First-principles data

Q: What does DFT (LDA) give for cubic tungsten(VI) oxide (+1.6% biaxial strain in the (110) plane, other dimensions held) (remark: doubtful)?
A: The d_min(W–first shell) is 1.897 Å and the distance from W to its farthest first-shell neighbor is 1.912 Å.

Task: estimate the PET-MAD-S 1.6 (machine-learned potential) result for Sn2Si4CGe5 (Cm, monoclinic) (at 6 GPa).
Answer: atomic volume 20.0 Å³ per atom